## SnGe2N4 [Pm]
MACE-MPA-0 (machine-learned potential) results
ΔEf: 0.06 eV per atom